Calculated properties

| compound | symmetry | case | method | result |
|---|---|---|---|---|
| ScGaN₂ | Pmmn | - | PBE | formation energy from the elements -0.92 eV/atom |
| Ga₄PAs₃ | Pm | under 1.5 GPa pressure | PET-OMAD-S+D3(BJ) (machine-learned potential) | volume per atom 20.9 Å³ per atom |